First-principles data

crystal  symmetry  system  method  remark  result
amorphous Si3N4 with 4.3 NH2/nm² and 4.3 NH/nm² vs amorphous SiO2 with 4.1 OH/nm²  -  initial uptake of methoxo(methyl)bis(methylcyclopentadienyl)hafnium with no inhibitor, precursor partial pressure 10 Pa  transition-state theory on ωB97M-V//r2SCAN+rVV10 (no better than guessing on published processes)  r2SCAN+rVV10 missed its lab check on sticking probabilities; first steps on ideal surfaces, not a film's selectivity; one patch of a glass that a learned potential made; the reference surface relaxed to a lower form; the slab has a lower form; this approach missed its lab check on selectivity  log10 of the relative uptake rate, Si3N4 vs. SiO2, at 150 °C -7.2; log10 of the relative uptake rate, Si3N4 vs. SiO2, at 250 °C -6.5; log10 of the relative uptake rate, Si3N4 vs. SiO2, at 350 °C -5.5
clean W(110) surface  -  surface W atom (bonded to H and 10 W, and to C and Ga of the adsorbate; level with the adsorbate-free surface's top heavy atom) beside reacted GaEt3 (split into C4H10Ga (on W) and C2H5 (on W)), θ = 0.88 nm⁻²  RPBE ΔSCF on r2SCAN+rVV10 geometries  its lab check passed, but had no case like this; other products may be lower  BE(W 4f7/2) relative to the Fermi edge with single-line experimental calibration 31.29 eV; W 4f7/2 binding energy shift relative to the substrate peak -0.11 eV
aqueous-phase hydrolysis of the Ge-O linkage by H3O⁺ in the Ge(OH)3-OGe(OH)3 cluster representing GeO2  -  associative attack at 1 molar etchant, with 3 more water molecules included explicitly  ωB97M-V/C-PCM//B3LYP-D4  this method missed its lab check; probably too high, as the hydronium must stay beside the bond  effective activation Gibbs energy at 25 °C (maximum rise above the lowest preceding minimum, reactants included) 66.8 kJ/mol; log₁₀(k_TST/s⁻¹) per bond (25 °C, [etchant] = 1 M) 1.1
gas-phase dissociation Co(CO)(NO)(NCMe)⁺ → Co(CO)(NO) + MeCN⁺  -  NCMe: acetonitrile  ωB97M-V//ωB97X-D3(BJ)  not checked against measurements; spin-contaminated  reaction energy for dissociation at 0 K 6.72 eV
wurtzite AlN  P63mc  interstitial C, with the pure elements as reservoirs  r2SCAN with HSE06 band edges  a lower state may be missing; not checked against measurements  defect formation energy at mid-gap 6.68 eV; stable charge state q at midgap E_F 1 e
reaction of the OH⁻ anion with Si(OH)3–NHBH2 (model compound for SiBN) that cleaves the Si–N linkage in water  -  associative attack at 1 molar etchant, with 3 more water molecules included explicitly  PBE0-D3(BJ)/SMD//B3LYP-D4  this method missed its lab check  complexation free energy at 25 °C (reactant complex minus separated reactants) -15.9 kJ/mol; activation free energy from the separated reactants to the first transition state (Si–O bond formation) at 25 °C 47.9 kJ/mol; ΔG(INT) vs. separated reactants (adduct, 25 °C) 18.4 kJ/mol; free energy of the second transition state (Si–N bond breaking and hydrogen transfer) with respect to the isolated reactants at 25 °C 58.9 kJ/mol; free energy of the product complex with respect to the isolated reactants at 25 °C -54.8 kJ/mol
the gas-phase dissociative ionization e⁻ + GaCl(OMe) → Ga(OMe) + Cl⁺ + 2 e⁻  -  -  r2SCAN-D4//ωB97X-D3(BJ)  not checked against measurements  0 K thermochemical limit for the reaction 15.38 eV
CoSi2  Fm-3m  free-standing 0.71 nm thick (100) film, 5 atomic layers, both faces Si-terminated  DFT-r2SCAN  this method missed its lab check on elements' work functions  workfunction ϕ 4.90 eV
insertion channel of the gas-phase SiH2 + RuOF4 reaction leading to RuO(SiH2F)F3  -  -  r2SCAN-D4//ωB97X-D3(BJ)  the same calculation in ωB97M-V missed its lab check on transition metals' reaction enthalpies; a species has a lower, rearranged form  enthalpy of reaction at 298 K -440.2 kJ/mol
amorphous phase of In-Ga-Zn-O with 3:1:2 cation stoichiometry  -  Zn atom (neighbours O at 1.94, 2.03 and 2.03 Å; H at 1.65 Å; nearest metal In at 3.06 Å; 1.65 Å from the defect) at interstitial H (charge -1; as H on metal; nearest metals Zn at 1.7 Å, Zn at 1.7 Å, In at 3.0 Å, In at 3.2 Å and Ga at 3.3 Å)  LAK ΔSCF on r2SCAN geometries  not checked against measurements; a learned potential made the glass; the structure isn't a minimum in HSE06; usually not the lowest form at this charge; includes a lasting rearrangement of the glass; without the cell's charged background, about 0.2 eV higher per unit of positive charge  Zn 2p XPS binding energy shift vs. the mean over Zn atoms in the defect-free film 0.04 eV
fluorinated m-HfO2(001), 7.6 bridging F nm⁻², after an uptake of 0.9 HF nm⁻²  -  1.05 nm^2 surface supercell  r2SCAN+rVV10  the starting surface has a lower form  avg. Bader partial charge, added F on 1 Hf -0.71 e; average F-Hf distance for added F with 1 bonded Hf neighbors 1.922 angstrom
P42/nmc tetragonal Hf0.75Zr0.25O2, Sr on 3.12% of cation sites, compensating O vacancies on 1.56% of O sites  -  σ = 0, single SQS configuration, Hf23Zr8SrO63  DFT-r2SCAN  the same calculation in r2SCAN+rVV10 missed its lab check; the tetragonal cell is distorted, and is tetragonal only on average; linear only in small fields  mean static relative permittivity at constant strain 27.7; minimum principal value of the static relative permittivity tensor at fixed strain 25.0; ε_2^S (static, ε_1^S ≤ ε_2^S ≤ ε_3^S, principal values) 28.4; highest principal component of the static clamped-strain permittivity 29.8